First-principles data

the gas-phase dissociation PtF⁻ → Pt⁻ + F was studied in ωB97M-V//ωB97X-D3(BJ) (remark: not checked against measurements; unsure, as CCSD(T) disagrees), where its dissociation energy at 0 K equals 3.92 eV.
Within HSE06-D3(BJ)//r2SCAN+rVV10, the etch step (*Si)2(*SiF)Si• + CH3Cl(g) → (*Si)2(*SiF)SiCl + CH3(g) (the dangling bond taking Cl from CH3Cl) on fluorine-passivated Si(100)-2×1 surface with one fluorine atom on each dimer atom (supercell cross-section 1.18 nm²) (remark: its k-points omit Γ, so the gap may be too wide) is found to have a lowest unoccupied eigenvalue of the reacted slab, referenced to the vacuum level, with no gas-phase products present of -5.15 eV.
acetic acid adsorbed on hydroxylated monoclinic HfO2(-111), with 2.3 terminal OH, 2.3 bridging OH and 2.3 H2O per nm² (coverage 0.76 per nm², reacted: split into C2H3O2 (on Hf) and H (on O), 1 O-H bond opened) was studied in HSE06-D3//r2SCAN+rVV10 (remark: not checked against measurements; other products may be lower), where its adsorption energy of the reacted state relative to the gas-phase molecule (negative if exothermic) equals -1.77 eV.
Within r2SCAN meta-GGA, trigonal silicon(IV) oxide (SiO2) (space group P3121) (α-quartz phase, (11-20) biaxial tension with equal in-plane strains, zero out-of-plane normal stress) (remark: past the first instability in r2SCAN) is found to have a mean in-plane Cauchy stress at a biaxial strain of 26% of 43.4 GPa and a mean in-plane Cauchy stress at a biaxial strain of 26.5% of 43.5 GPa.